Calculated properties

Cu$_2$ZnSiS$_4$ in Pmn2$_1$, iodine replacing sulfur (site 1 of 3), I doping level: 12.5% | DFT-LDA (remark: doubtful: the moment doesn't fit the electron count, so bands are partly filled on this k-mesh) | total spin moment m$_s$ of the cell: 0.846 Bohr magnetons | largest local spin magnetic moment μ$_{spin}$: 0.391 Bohr magnetons
SnSSe in P3m1, phosphorus replacing selenium (site 4 of 4), P doping level: 8.33% | BLYP+D3 (remark: doubtful) | total spin moment m$_s$ of the cell: 1 Bohr magnetons
MgCoCrS$_4$ in Imma, phosphorus replacing sulfur (next to 2 Co, 1 Cr and 1 Mg), 1/16 substitution | GGA-PBEsol | total spin moment m$_s$ of the cell: 11 Bohr magnetons | largest local spin magnetic moment μ$_{spin}$: 2.678 Bohr magnetons
PbCO$_2$Cl in C2/m, tellurium replacing chlorine, 1/8 substitution | GGA-PBEsol | total spin moment m$_s$ of the cell: 1 Bohr magnetons | largest local spin magnetic moment μ$_{spin}$: 0.519 Bohr magnetons
SrHgAs2O7 in P-1, Ag substituting for Hg, 1 in 4 | r²SCAN | total spin moment m$_s$ of the cell: 1 Bohr magnetons | largest local spin magnetic moment μ$_{spin}$: 0.502 Bohr magnetons
Cs2TlAs in P21/m, Hg substituting for Tl, 25% Hg | GGA-PBEsol (remark: doubtful) | total spin moment m$_s$ of the cell: 0.334 Bohr magnetons | largest local spin magnetic moment μ$_{spin}$: 0.021 Bohr magnetons
HfRhNi2 in P4/mmm, Mn substituting for Rh, 1 in 8 | r²SCAN (remark: doubtful: two programs disagree under PBEsol) | total spin moment m$_s$ of the cell: 7.572 Bohr magnetons
Mg3Zn3S2Te4 in P1, Bi substituting for Mg (next to 2 S and 2 Te), 1 in 9 | r2SCAN+D3(BJ)-ATM | total spin moment m$_s$ of the cell: 1 Bohr magnetons | largest local spin magnetic moment μ$_{spin}$: 0.307 Bohr magnetons
γ-Si3N4 in Fd-3m, Mg substituting for Si (6-fold site), 16.7% Mg | DFT-LDA (remark: doubtful) | total spin moment m$_s$ of the cell: 0.351 Bohr magnetons | largest local spin magnetic moment μ$_{spin}$: 0.023 Bohr magnetons
MgZn$_5$S$_3$Te$_3$ in P3m1, neutral zinc-site vacancy (site 4 of 5), periodic cell with 36 atoms | r2SCAN+D4 (remark: doubtful) | total spin moment m$_s$ of the cell: 0.482 Bohr magnetons | largest local spin magnetic moment μ$_{spin}$: 0.061 Bohr magnetons
SrSiO$_3$ in Pm$\bar{3}$m, erbium replacing strontium, Er doping level: 25% | GGA-PBEsol (remark: doubtful) | total spin moment m$_s$ of the cell: 2.386 Bohr magnetons | largest local spin magnetic moment μ$_{spin}$: 2.344 Bohr magnetons
ordered CdS$_{0.4}$Se$_{0.6}$ in Cm, aluminum replacing cadmium (site 4 of 5), 1/15 substitution | GGA-PBEsol (remark: doubtful: the moment doesn't fit the electron count, so bands are partly filled on this k-mesh) | total spin moment m$_s$ of the cell: 0.536 Bohr magnetons | largest local spin magnetic moment μ$_{spin}$: 0.029 Bohr magnetons
In$_3$Al$_4$P$_6$As in Cm, neutral indium-site vacancy (site 2 of 3), periodic cell with 42 atoms | GGA-PBEsol (remark: doubtful) | total spin moment m$_s$ of the cell: 0.309 Bohr magnetons | largest local spin magnetic moment μ$_{spin}$: 0.083 Bohr magnetons
LN-type ZnTiO$_3$, bismuth replacing titanium, 1/8 substitution | r²SCAN | total spin moment m$_s$ of the cell: 1 Bohr magnetons | largest local spin magnetic moment μ$_{spin}$: 0.142 Bohr magnetons
cotunnite HfO2 in Pnma, P substituting for O (3-fold site), 1 in 16 | r2SCAN+D3(BJ)-ATM | total spin moment m$_s$ of the cell: 1 Bohr magnetons | largest local spin magnetic moment μ$_{spin}$: 0.432 Bohr magnetons
CsKSiH$_6$ in F$\bar{4}$3m, neutral potassium self-interstitial, periodic cell with 72 atoms | DFT-LDA (remark: doubtful) | total spin moment m$_s$ of the cell: 0.277 Bohr magnetons | largest local spin magnetic moment μ$_{spin}$: 0.005 Bohr magnetons